Simulation summary

- Bi₂Ta₃Nb₃S₁₂ (bismuth tantalum niobium sulfide) in P-62m, temperature: 300: r2SCAN (remark: without scattering by electrons) max. principal κL (300 K, BTE, r2SCAN) 10.49 W/m·K, κL (avg., isotopically pure, 300 K, r2SCAN-BTE) 7.88 W/m·K, lattice thermal conductivity κa at 300 K from r2SCAN BTE calculations 10.49 W/m·K, κL along b at 300 K (r2SCAN, phonon BTE) 10.49 W/m·K, lattice contribution to the c-axis thermal conductivity at 300 K from Boltzmann transport theory at the r2SCAN level 2.46 W/m·K
- HgCdTe₂ (mercury cadmium telluride) in R3m: r2SCAN max. principal κL (300 K, BTE, r2SCAN) 1.43 W/m·K, κL (avg., isotopically pure, 300 K, r2SCAN-BTE) 1.37 W/m·K, Γ_4ph/Γ_total of heat-carrying phonons at 300 K (r2SCAN, BTE) 42.0 %, phonon MFP at 50% of cumulative κL at 300 K from the Boltzmann transport equation with r2SCAN 37.7 nm, lattice thermal conductivity κa at 300 K from r2SCAN BTE calculations 1.43 W/m·K, κL along b at 300 K (r2SCAN, phonon BTE) 1.43 W/m·K